First-principles data

Calculations on KLaTe₄ [P4/nbm, #125] with r2SCAN+rVV10 yield a density of 5.35 g/cm³ and a cohesive energy of 3.70 eV/atom.
With r2SCAN+U, we obtain for quadruple perovskite NaMn₇O₁₂ [Im3̄, #204] a largest atomic moment of 3.42 μB, a magnetisation of 1.54 T, a size of the spin polarisation at Fermi level of 100 % and a lead of parallel spins over the best other order of 36 meV per magnetic atom.
Calculations on Sr2PBr [R-3m] with HSEsol yield a theoretical band gap of 2.16 eV.
With r2SCAN+D4, we obtain for SbBr₃Cl₂ [P6₃/mmc, #194] an energy of formation of -0.60 eV per atom.
With r²SCAN, we obtain for SrMnAsF [P4/nmm, #129] a largest atomic moment of 3.93 μB, a magnetisation of 0.00 T and a lead of parallel spins over the best other order of -478.8 meV per magnetic atom.
Calculations on stannite copper manganese tin sulfide with PBE yield a volume of 20.7 Å³ per atom.
With r²SCAN, we obtain for Co3CrO5(OH)3 [Pm] a largest atomic moment of 1.88 μB, a magnetisation of 0.00 T and a lead of parallel spins over the best other order of -6 meV per magnetic atom.
With r²SCAN, we obtain for LuAuAl [P6̄2m, #189] a shear modulus of 49 GPa and a Young's modulus of 128 GPa.
Calculations on Rb₂RuTaO₆ [Imm2, #44] with r2SCAN+rVV10 yield an energy of formation of -2.12 eV per atom.
Calculations on antiperovskite Co₃CuN with PBEsol+DMFT at 600 K with a fixed double counting yield a magnetic ions' share of the states at the poorer edge of the gap by DMFT, taken as 0 if there is no gap or a wide band sets it of 0.0 % and a mean lasting moment of the Co atoms by DMFT of 0.8 μB.
Calculations on discandium trisulfide (Sc₂S₃) [Fddd, #70] with r²SCAN yield a density of 2.89 g/cm³, an energy above competing phases of -126 meV/atom and a cohesive energy of 5.58 eV/atom. As measured, Sc2S3 (Fddd) has a density of 2.91 g/cm³ (orthorhombic, 298 K) and a cohesive energy of 5.71 eV per atom (heats of formation).
Calculations on La₂NiVO₆ [P2₁/c, #14] with r2SCAN+U yield a volume of 11.9 Å³ per atom.
With r²SCAN, we obtain for Ca₅Pb₃ [P6₃/mcm, #193] a volume of 33.2 Å³ per atom.
Calculations on barium boride (BaB₆) [Pm3̄m, #221] with PBE yield a theoretical band gap of 0.00 eV.
With HSE06, we obtain for Ba₄Sr₂Ta₂O₁₁ [Amm2, #38] an energy of formation of -2.98 eV per atom.
Calculations on BiZnO₂Cl [P4mm, #99] (compare: mixture) with LDA against the same mixture yield an energy in LDA above the mixture of its competing phases of 54 meV per atom.